Computed values

- H_int inside the layer in free-standing InSe monolayer: r2SCAN+rVV10 equilibrium charge state at midgap 1 e